Calculated properties

Q: What does LDA give for Ga4SiGeTe2 (I-4) (remark: doubtful: it includes the strain energy of another functional's geometry)?
A: The formation energy referenced to the I-42d phases of Ga2GeTe and Ga2SiTe is 0.399 meV atom⁻¹.